Calculated properties

## Ca₁₂SiGe₃O₄ (Pmm2, orthorhombic)
PBE+D3(BJ) results
mixing enthalpy with respect to Imma Ca₃SiO and Imma Ca₃GeO: 0.128 meV per atom